[hybrid DFT (HSE06)] 2H-aluminum nitride, Li_Al-C_N pair, charge 0, spin 1/2, about Cs symmetry, nucleus: Al with 3 N at 1.87 to 1.89 Å and 1 C at 2.21 Å, 2.21 Å from the atom with the most spin, mean of 2 alike (remark: this charge is never the stable one): ²⁷Al nuclear quadrupole coupling constant (NQCC) = 13.2 MHz, nuclear quadrupole coupling asymmetry η = 0.17, atomic spin population (Voronoi partitioning) = 0.052 electrons, s-orbital spin population in the atom's PAW sphere = 0.003 electrons, p-projected spin magnetization within the atom's PAW sphere = 0.018 electrons, atomic d spin population ρd (PAW sphere) = 0.008 electrons
[r2SCAN ΔSCF on r2SCAN+rVV10 geometries] bare CoSi2(111), ending in a Si-Co-Si trilayer, surface Co atom (bonded to 7 Si, and to Al of the adsorbate; 0.5 Å below the adsorbate-free surface's top heavy atom) beside reacted AlMeCl2 (split into AlCl2 (on Co) and CH3 (on Si)), coverage 0.91 per nm² (remark: its lab check passed, but had no case like this; its calibration, in a metal, may not carry over; other products may be lower): Co 2p3/2 core-level binding energy (CLBE, Fermi-level reference, aligned to one measured peak) = 778.49 eV
[DD-PBE0 on r2SCAN geometries] interstitially incorporated Mo in amorphous Y₂O₃, defect charge +5, EF at mid-gap, mean over cells (lowest-energy site in each) (remark: not checked against measurements; a learned potential made the glass; the glass settled further in some cells): solution energy relative to a free molybdenum atom = -4.79 eV
[DFT (r2SCAN)] one carbon atom introduced into the amorphous Ir₄₅Ta₅₅ structure, in one cell, at the highest saddle of the easiest endless path, with nearby atoms Ir 1.99, Ta 2.06, Ta 2.12 Å away (remark: a learned potential made the glass): imaginary vibrational frequency of C in the fixed host, lowest of three modes = 238 cm⁻¹, ν2 of C (fixed host, ν1 ≤ ν2 ≤ ν3) = 473 cm⁻¹, C vibrational frequency (frozen host, highest of three modes) = 750 cm⁻¹
[DFT (r2SCAN)] titanium disilicide (Fddd), V dissolved, Δμi ≤ 0 and vacancy E_f ≥ 0 as the only bounds on the rich limits, no limits from other compounds (remark: not checked against measurements): equilibrium activation energy for diffusion by the interstitial mechanism, relative to its most stable site (Ti-rich limit) = 2.82 eV, equilibrium activation energy for diffusion by the interstitial mechanism, relative to its most stable site (Si-rich limit) = 4.41 eV
[LAK ΔSCF on r2SCAN geometries] amorphous indium gallium zinc oxide with an atomic ratio of In:Ga:Zn = 1:2:1, O atom (neighbours Ga at 1.84 Å (which has 4 O), Zn at 2.00 Å (4 O), In at 2.07 Å (6 O)), defect-free, melt-quenched sample 6 (remark: not checked against measurements; a learned potential made the glass): O 1s chemical shift in binding energy, referenced to the average of all O sites in the defect-free film = -0.23 eV
[PBEsol on r2SCAN+rVV10 geometries] shorted metal-ferroelectric-metal structure of Pca2_1 HfO₂(001) with W(110) as top and bottom electrodes, 8 cation planes thick, bcc W strained to fit the film, abrupt single-domain model, polarization counted from cubic fluorite, with 1/2 N added for each outermost cation at its top interface, at the bottom electrode (remark: the same calculation in r2SCAN+rVV10 missed its lab check; includes any change in the interface's bonding): switching-induced shift of the electron injection barrier (P away from minus toward the electrode) = -0.52 eV
[RPBE on r2SCAN geometries] substitutional Bi on the Ru site in amorphous Ru₇₂B₂₈, average over sites (remark: not checked against measurements; a learned potential made the glass; some hops differ from the host atom's; sites were chosen for an easy hop of the host's atom): vacancy binding energy, Eb, with a neighbouring Ru vacancy (positive if attractive) = 0.91 eV
[hybrid DFT (HSE06)] beta-gallium(III) oxide (C2/m), Hf_Ga-Be_Ga pair, charge +1, spin 1/2, on the Ga site with 4 O at a mean 1.84 Å and the Ga site with 6 O at a mean 2.00 Å, about C1 symmetry, nucleus: O with 1 Be at 1.87 Å and 2 Ga at 2.11 Å, with the most spin: p-projected spin magnetization within the atom's PAW sphere = 0.722 electrons
[r2SCAN+rVV10] SiOₓ (amorphous, x = 1.5, cell formula Si₄₄O₆₆), one NH3 molecule, at one supercell's bottleneck, with a closest H–O contact of 2.32 Å and its centre 2.77 Å from the nearest atom of the empty host (remark: not checked against measurements; the glass is a bond-switching model; for the intact gas, which may also react with the glass; the gas only turns or shifts at the saddle; one of the path's saddles is unconfirmed, so the barrier may be too low): Ea for permeation (highest transition state on the easiest route through the glass vs. the free gas) = -0.02 eV, diffusion barrier (highest point on the lowest-barrier path through the glass, relative to the lowest-energy site) = 0.74 eV, zero-point energy (ZPE) correction to the energy barrier for permeation = 0.06 eV
[HSE06 on r2SCAN geometries] amorphous indium gallium zinc oxide with an atomic ratio of In:Ga:Zn = 1:4:1, O atom (bonded to 1 In, 2 Ga and 1 Zn; 2.99 Å from the defect) at an O vacancy holding two H (charge +2; as one H on metal and a hydroxyl; the missing O was bonded to 1 In, 1 Ga and 1 Zn; nearest metals Ga at 2.0 Å, In at 2.2 Å, Zn at 2.2 Å, Ga at 3.2 Å and Ga at 3.8 Å) (remark: such values missed their lab check; a learned potential made the glass): electric quadrupole coupling constant C_Q of the O-17 nucleus = 3.17 MHz
[ωB97M-V/SMD//B3LYP-D4] W–O bond cleavage in WO₂(OH)-OWO₂OH (WO₃ cluster model) by HF₂⁻ and NH₄⁺ in aqueous solution, with 3 extra waters treated explicitly, 1 mol L⁻¹ preassembled etchant, metal first coordinates the incoming group (remark: this method missed its lab check; the vibrations don't confirm a saddle; includes the metal's uptake of water; the metal may hold too few waters; forms with a further bridge, which can be much lower, were left out): E_elec(TS3, W–O cleavage) − ΣE_elec(isolated reactants) = -132.7 kJ mol⁻¹
[DFT (r2SCAN)] O_i in the interface region of Al₂O₃ on Ga-terminated GaAs(001), 0.5 Å into the GaAs from interface 2, the lower cation-terminated (001) face of GaAs against Al2O3, bonded to 1 As + 1 Ga at charge 0, bonded to 1 Al + 2 Ga at charge -2 (remark: one site in one model; its depth differs with its charge; the same calculation in HSE06 missed its lab check): effective correlation energy U_eff at charge state -1 = -1.36 eV
[ωB97X-D3(BJ)] product complex of the gas-phase protolysis Mo((CH3)3CN)2(N(CH3)2)2 + N2H4 → Mo((CH3)3CN)2(N(CH3)2)(NH2NH) + HN(CH3)2, multiplicity: singlet: entropy minus the summed entropies of the isolated reactants, all at 1 bar and 298 K = -206.6 J/(mol K), Σq_Hirshfeld (atoms of reactant 1) = 0.08 e
[DFT (r2SCAN)] amorphous indium gallium zinc oxide with an atomic ratio of In:Ga:Zn = 3:1:2, O atom (bonded to 2 In and 2 Zn; 3.62 Å from the defect) at an O vacancy (charge +2; the missing O was bonded to 3 In; nearest metals In at 2.5 Å, In at 2.6 Å, In at 3.0 Å, Zn at 3.2 Å and Zn at 3.4 Å) (remark: such values missed their lab check; a learned potential made the glass): electric quadrupole coupling constant C_Q of the O-17 nucleus = -2.36 MHz, asymmetry parameter of the nuclear quadrupole interaction = 0.38
[r2SCAN-D4//ωB97X-D3(BJ)] the gas-phase dissociative ionization e⁻ + VHEt3 → VEt3⁺ (rearranged) + H + 2 e⁻ (remark: not checked against measurements): thermochemical threshold at 0 K = 8.33 eV